Calculated properties

PBEsol predicts that the band of the Mo-O stretch of O bonded to Mo (one mode per cell) at the reacting site after the step MoO2Cl2 → MoO2Cl* + Cl* on bare AlN(10-10) (simulation cell of 0.9 nm²) (remark: not checked against measurements; the product may have lower forms) has an infrared band strength per cell for out-of-plane polarisation of 1.0 km/mol.

HISS gives a Si dangling bond (three Si back bonds) near the interface of Al$_{2}$O$_{3}$/SiO$_{2}$/Si(001) (0.5 Å below the upper SiO$_{2}$/Si(001) interface (interface 1), in the Si) (remark: one site in one model; one charge is only metastable; the same calculation in HSE06 failed its lab check) an ε(+1/0) − E$_{VBM}$, Si of -0.07 eV.

harmonic transition-state theory on rev-vdW-DF2 gives the reaction Al(N(CH3)2)2(Cp)* → Al(N(CH3)2)2* + (Cp)* on Al/Rh-terminated RhAl(110) (remark: this method missed its lab check on barriers; an earlier saddle may be higher) a lg(k$_{fwd}$/s⁻¹) at 200 °C of 13.0, a lg(k$_{fwd}$/s⁻¹) at 300 °C of 13.1, a lg(k$_{fwd}$/s⁻¹) at 400 °C of 13.1, a lg(k$_{rev}$/s⁻¹) at 300 °C, site-normalised, unit coverages of 6.2 and a log10 of the reactive sticking coefficient at 300 °C of 0.0.

r²SCAN + T-matrix and Boltzmann transport predicts that substitutional Sb on the Ga site (SbGa) in Ga1 P1 (neutral, defect concentration 1 × 10²⁰ cm⁻³) (remark: this method missed its lab check; its structure depends on the supercell's size) has a κ$_{L}$ (300 K, boundary MFP 20 nm) of 5.63 W m-1 K-1, a κ$_{L}$ (300 K, boundary MFP 100 nm) of 10.3 W m-1 K-1 and a κ$_{L}$ (300 K, boundary MFP 1000 nm) of 14.7 W m-1 K-1.